- the reaction MoH2(EtCp)2(g) + 14 O2(g) → Mo(s) + 14 CO2(g) + 10 H2(g): CCSD(T) with measured sublimation enthalpies reaction enthalpy ΔH at T = 298 K -58.94 eV
- reaction Ir(MeCp)(chd)(g) + 12 (CH3)2NNH2(g) → Ir(s) + 12 CH3NCH2(g) + 12 HCN(g) + 39/2 H2(g), chd: 1,3-cyclohexadiene: CCSD(T) with measured sublimation enthalpies reaction enthalpy ΔH at T = 298 K 13.92 eV
- reaction Ta(CH3O)5(g) + 4 SiH3Cl(g) → TaSi2(s) + 2 SiCl2(g) + 5 CO(g) + 27/2 H2(g): ωB97M(2) with measured sublimation enthalpies and rev-vdW-DF2's formation energy of the solid (remark: the same calculation in ωB97M-V missed its lab check) reaction enthalpy ΔH at T = 298 K 10.10 eV
- reaction Rh(acac)(cod)(g) + 63/2 O3(g) → Rh(s) + 11 CO2(g) + 2 CO(g) + 63/2 O2(g) + 19/2 H2O(g), acac: acetylacetonate, cod: 1,5-cyclooctadiene: ωB97M(2) with measured sublimation enthalpies (remark: the same calculation in ωB97M-V missed its lab check) reaction enthalpy ΔH at T = 298 K -125.00 eV
- reaction Ru(C2H5)Cp(CO)2(g) + 2 CH3OH(g) → Ru(s) + 7/2 C2H4(g) + 2 HCHO(g) + 2 CO(g): ωB97M-V with measured sublimation enthalpies (remark: this method missed its lab check) reaction enthalpy ΔH at T = 298 K 3.40 eV
- reaction Ti(N(CH3)2)3Cp(g) + 2 SiH4(g) → TiSi2(s) + 3 CH3NCH2(g) + 5/2 C2H4(g) + 3 H2(g): ωB97M-V with measured sublimation enthalpies and rev-vdW-DF2's formation energy of the solid (remark: this method missed its lab check) reaction enthalpy ΔH at T = 298 K 2.76 eV
- reaction MoO2Br2(g) + 3 SiH3CH3(g) → MoSi2(s) + SiBr2(g) + 2 CO(g) + 15/2 H2(g) + CH3(g): CCSD(T) with measured sublimation enthalpies and rev-vdW-DF2's formation energy of the solid reaction enthalpy ΔH at T = 298 K 3.47 eV
- reaction Ir(CH2CHCH2)3(g) + 1/2 [Al(N(CH3)2)3]2(g) → IrAl(s) + 3 CH3CHCH2(g) + 3 HCN(g) + 3 CH4(g): ωB97M-V with measured sublimation enthalpies and rev-vdW-DF2's formation energy of the solid (remark: this method missed its lab check) reaction enthalpy ΔH at T = 298 K 0.92 eV
- reaction Ru(CO)5(g) + 6 AlH3(N(CH3)3)(g) → RuAl6(s) + 6 N(CH3)3(g) + 5 CO(g) + 9 H2(g): ωB97M(2) with measured sublimation enthalpies and rev-vdW-DF2's formation energy of the solid (remark: the same calculation in ωB97M-V missed its lab check) reaction enthalpy ΔH at T = 298 K 1.14 eV
- reaction Ni(iPr-amd)2(g) + 2 SiH4(g) → NiSi2(s) + 2 CH3CH(CH3)NCCH2(g) + 2 CH3CN(g) + C2H2(g) + 8 H2(g), iPr-amd: N,N'-diisopropylacetamidinate: ωB97M-V with measured sublimation enthalpies and rev-vdW-DF2's formation energy of the solid (remark: this method missed its lab check) reaction enthalpy ΔH at T = 298 K 6.19 eV
- reaction 1/2 [CoCl2]2(g) → Co(s) + Cl2(g): ωB97M(2) with measured sublimation enthalpies (remark: the same calculation in ωB97M-V missed its lab check) reaction enthalpy ΔH at T = 298 K 1.85 eV
- reaction Ru(C6H6)(chd)(g) + 1/2 Si2H6(g) → RuSi(s) + 2 C6H6(g) + 5/2 H2(g), chd: 1,3-cyclohexadiene: CCSD(T) with measured sublimation enthalpies and rev-vdW-DF2's formation energy of the solid reaction enthalpy ΔH at T = 298 K -2.39 eV